Relaxed structures from a DFT study of a free-standing (111) film of 8 cation layers cut from non-polar orthorhombic (Pbcn) ZrO2; indexed on a 5.0 × 5.6 × 5.2 Å cell, bare

They can include metastable forms, forms that only their symmetry keeps from distorting, and reference structures, such as a clean host or a free molecule. Many lattices were held, and may come from another functional. Learned potentials proposed many of the starting structures, and made any amorphous part.

A film (64 O and 32 Zr atoms), relaxed in r2SCAN+rVV10:
96
Lattice="7.2216 0 0 -3.5017 6.6749 0 0 0 36.2" pbc="T T F"
O 0.584 2.339 7.013
O 4.859 2.94 7.229
O 2.916 0.462 7.28
O 2.955 6.268 7.481
Zr 0.977 0.645 7.945
Zr 4.658 0.978 7.992
Zr -0.536 3.536 8.206
Zr 3.365 4.237 8.254
O -2.005 5.132 8.616
O 1.336 4.266 8.702
O -0.706 1.723 9.132
O 3.621 2.473 9.322
O 4.33 0.043 9.773
O 1.496 0.711 10.006
O 3.217 5.093 10.193
O -0.572 3.952 10.42
Zr 1.247 4.995 10.778
Zr -2.106 5.398 10.867
Zr 3.298 1.465 11.056
Zr -0.088 1.877 11.146
O 1.759 2.903 11.48
O 5.198 1.725 11.745
O -0.348 6.132 11.91
O 0.427 0.226 12.233
O 4.58 4.357 12.546
O 1.843 5.139 12.852
O -0.219 2.931 13.072
O 3.206 1.698 13.291
Zr 5.071 2.712 13.685
Zr 1.691 3.149 13.733
Zr 3.636 5.85 13.904
Zr 0.251 6.292 13.959
O 5.612 0.625 14.349
O -1.668 6.057 14.588
O 3.49 3.862 14.773
O 0.781 4.658 15.104
O 1.173 2.076 15.393
O 5.677 2.861 15.728
O 3.616 0.674 15.9
O 3.555 6.093 16.137
Zr 1.699 0.43 16.527
Zr 5.532 0.859 16.59
Zr 0.252 3.579 16.757
Zr 4.087 4.014 16.821
O -1.273 5.023 17.209
O 2.17 3.768 17.445
O 0.105 1.578 17.625
O 4.615 2.372 17.962
O 1.501 6.46 18.238
O 2.292 0.579 18.575
O 3.947 5.064 18.755
O 0.168 3.809 18.991
Zr 2.03 4.818 19.379
Zr -1.357 5.253 19.443
Zr 4.087 1.298 19.61
Zr 0.699 1.727 19.672
O 2.562 2.739 20.063
O 6.003 1.483 20.299
O 0.44 5.971 20.471
O 1.224 0.08 20.806
O -1.885 4.174 21.096
O 2.627 4.97 21.427
O 0.563 2.774 21.612
O 4.007 1.532 21.851
Zr 5.866 2.539 22.241
Zr 2.481 2.982 22.296
Zr -2.796 5.683 22.467
Zr 1.045 6.119 22.515
O 6.413 0.459 22.909
O -0.885 5.902 23.128
O 4.274 3.693 23.348
O 1.536 4.474 23.654
O 1.971 1.932 23.967
O -0.757 2.7 24.29
O 4.421 0.432 24.455
O -2.863 5.929 24.72
Zr 2.485 0.281 25.054
Zr 6.321 0.693 25.144
Zr 1.001 3.434 25.334
Zr 4.869 3.838 25.422
O -0.533 4.88 25.78
O 2.9 3.74 26.007
O 0.901 1.447 26.194
O 5.287 2.115 26.427
O 2.496 6.36 26.878
O 3.103 0.435 27.068
O 4.781 4.566 27.499
O 0.9 3.701 27.584
Zr 2.752 4.596 27.946
Zr -0.569 5.296 27.994
Zr 4.96 1.181 28.208
Zr 1.419 1.512 28.256
O 3.162 2.564 28.719
O -0.52 1.697 28.92
O 1.257 5.893 28.971
O -1.69 6.494 29.187
